1. clean Cu(111) surface, surface Cu atom (bonded to 9 Cu, and to In of the adsorbate; level with the adsorbate-free surface's top heavy atom; one of 3 alike) beside intact adsorbed InMe3, coverage 1.14 per nm²: r2SCAN ΔSCF on r2SCAN+rVV10 geometries (remark: its lab check passed, but had no case like this; at best metastable, as a reacted form is lower) Cu 2p3/2 binding energy (referenced to the Fermi level, calibrated to one measured line) 932.64 eV, EB(Cu 2p3/2) − EB(substrate Cu 2p3/2) -0.16 eV, Cu 2p3/2 BE shift from the substrate line (initial-state part only) -0.23 eV, Cu 2p3/2 XPS shift due to final-state effects, measured from the substrate's own peak 0.07 eV